First-principles data

| Compound | Space group | System | Theory | Remark | Result | experimental value |
|---|---|---|---|---|---|---|
| Ga2NP | Cm, No. 8 | - | PBEsol | - | DOS within ~0.4 eV of E_F 0.031 states/eV per atom | - |
| GaP | P42/mnm | (001) surface, 7.7 Å film | HSE12 | - | conduction band minimum below the vacuum level 3.64 eV | GaP (F-43m): electron affinity 4 eV (300 K) |
| digallium triselenide | C2/m, No. 12 | sheet, 1-layer | rVV10 | - | calculated E_gap 0.98 eV | bulk Ga2Se3 (β, Cc): band gap 1.96 eV (300 K, indirect, electroabsorption) |
| GaRu2Sc4Zn | R-3m, No. 166 | silver substitutional on zinc, 1 in every 4 substituted | SG4 | - | DOS within ~0.4 eV of E_F 0.576 states/eV per atom | - |
| Cd5SSe7Zn3 | R3m, No. 160 | neutral missing zinc atom (site 3 of 3), 48-atom supercell | LDA | - | calculated E_LUMO − E_HOMO 0.000 eV | - |
| Co2La6Rh | P-31m, No. 162 | (11-20) slab, t_film = 10.4 Å | HSE06 | - | work function Φ 2.59 eV | - |
| Te4Ti3 | C2/m, No. 12 | (110) slab, t_film = 10.7 Å | PBEsol | - | DOS within ~0.2 eV of E_F 0.931 states/eV per atom | - |
| MnFe3Ni4 | P2/m | neutral Ni vacancy (next to 4 Fe, 4 Mn and 4 Ni), 32-atom cell | r²SCAN | - | DOS within ~0.4 eV of E_F 0.601 states/eV per atom; DOS spin polarization near E_F -51.76 %; net spin magnetic moment per cell 60.46 μ_B; largest atomic spin magnetic moment 3.700 μ_B | - |
| Ca5Mg4Y | P4/mmm | neutral Ca-on-Mg antisite (site 1 of 2), 40-atom cell, from the pure elements | HSE06 | doubtful: it includes the strain energy of another functional's geometry | formation energy 0.50 eV | - |
| AgMg3Pt12 | P4/mmm, No. 123 | - | HSE12s | - | DOS within ~0.4 eV of E_F 0.612 states/eV per atom | - |
| BiC2Sc4Zn | P-6m2, No. 187 | - | HSE06 | - | DOS within ~0.4 eV of E_F 0.399 states/eV per atom | - |
| Al3Cu4GaSe2Te6 | P1, No. 1 | - | MACE-MPA-0 (machine-learned potential) | - | isotropic aggregate V_S 2.009 km/s; Debye temperature (elastic) 223.4 K | - |
| Ca2PRh3 | R-3m, No. 166 | neutral calcium antisite on the rhodium site, 24-atom supercell, referenced to the pure elements | HSE06 | doubtful: it includes the strain energy of another functional's geometry | formation energy 2.32 eV | - |
| S2Se2SnZr | Pmn2_1, No. 31 | sheet, 1-layer | rVV10 | - | mean NN distance 2.578 Å; thickness excluding van der Waals radii 3.180 Å; lattice parameter along the a axis 3.768 Å; b-axis length 6.752 Å | - |
| CuRh5Y6 | Cmmm, No. 65 | (010) slab, t_film = 14.3 Å | N12 | doubtful: it includes the strain energy of another functional's geometry | specific surface energy 1.41 J/m^2 | - |
| Cu2HgGeSTe3 | Cm | - | PET-MAD-S 1.6 (machine-learned potential) | - | formation enthalpy -0.19 eV atom⁻¹ | - |
| CdCN2 | R-3m | - | mBJ | - | calculated largest eigenvalue gap in the neighborhood of the Fermi level 4.002 eV; calculated E_LUMO − E_HOMO 4.002 eV | - |
| C6Mo3Si2Ti | P3m1, No. 156 | niobium substitutional on titanium, 1 in every 4 substituted | HSE06 | - | ΔE_sub 0.89 eV | - |
| Al5In3P8 | R3m, No. 160 | nickel substitutional on aluminum (site 4 of 5), 1 in every 20 substituted | HSE06 | - | calculated largest eigenvalue gap in the neighborhood of the Fermi level 0.642 eV; calculated E_LUMO − E_HOMO 0.374 eV; net spin magnetic moment per cell 3 μ_B; largest atomic spin magnetic moment 1.533 μ_B | - |
| MgLaRhSi2 | I-4m2 | Sb substituting for Si, 1 in 10 | HSE06 | - | ΔE_sub -0.32 eV | - |
| Al6Ge5 | R-3c, No. 167 | gallium substitutional on germanium (6-fold site), 1 in every 30 substituted | r²SCAN | doubtful | ΔE_sub 0.38 eV | - |
| Ge3Pt5Si2Ti5 | Imm2, No. 44 | neutral platinum antisite on the silicon site, 30-atom supercell, referenced to the pure elements | PBEsol | doubtful | formation energy 2.71 eV | - |
| RhIn5 | Pmma | neutral N interstitial, 24-atom cell | r2SCAN+SOC | - | DOS within ~0.4 eV of E_F 0.348 states/eV per atom | - |
| double hexagonal close-packed iron(I) hydride | - | - | r²SCAN | - | DOS within ~0.4 eV of E_F 0.430 states/eV per atom; DOS spin polarization near E_F -62.50 %; largest atomic spin magnetic moment 2.622 μ_B | - |